formula, symmetry, case, theory, result
Ca3Ta2O8, I41/a, -, G0W0 from r²SCAN (with r²SCAN's spin-orbit coupling added), smallest direct bandgap in single-shot GW (G₀W₀) with spin–orbit effects 6.57 eV; theoretical difference between the direct and fundamental band gaps (G0W0+SOC) 0.05 eV
BiIn3S6, P21/m, -, "AMSET without the carriers' screening of phonons (r²SCAN's bands fitted to HSE06's, with spin-orbit coupling)", "fraction of hole scattering due to polar phonons in the pure crystal at 900 K 97 %; AMSET p-type PF_best/PF_worst at 900 K and the optimal doping for the best axis 12.3; p-type PF_max (AMSET, best axis, 900 K) 3.9 μW/(cm K²); electrical conductivity σ computed with AMSET for 10¹⁹ cm⁻³ hole doping at 900 K 1 S/cm; hole mobility at p = 10¹⁹ cm⁻³ and 900 K (AMSET) 0.0 cm² V⁻¹ s⁻¹"
ordered Mg0.25Zn0.75S, I-42m, temperature: 300, r²SCAN+rVV10, "lattice thermal conductivity along the c axis at 300 K (BTE, r2SCAN) 19.59 W/mK"
ScP3O9, Cc, -, r2SCAN, modulus of rigidity (G) 39 GPa; Young's modulus 93 GPa
Mg5Pd6Ag4Si16, F-43m, -, "r²SCAN, Reuss's bound at 300 K", r2SCAN-calculated K_Reuss at 300 K 103.6 GPa
ScGaO3, C2/m, temperature: 300, Boltzmann equation in r²SCAN, direction-averaged lattice contribution to the thermal conductivity at 300 K from Boltzmann transport theory at the r2SCAN level 22.43 W/mK; r2SCAN phonon thermal conductivity κph in the direction of poorest heat conduction at 300 K 16.13 W/mK; κL anisotropy (max/min) at 300 K from the r²SCAN phonon BTE 2.03; mean fractional phonon linewidth at T = 300 K from r²SCAN Boltzmann transport calculations 0.99 %; coherence fraction κC/(κP + κC) at 300 K from r2SCAN BTE calculations 1.32 %
stannite-type CuZn2GaS4, -, -, DD-RSH-CAM with spin-orbit coupling, theoretical excess of the smallest direct bandgap over the fundamental bandgap at the DD-RSH-CAM level 0.00 eV
AgZnGaTe3, I-42d, -, r²SCAN+rVV10, magnetic moment 0.0 μB per atom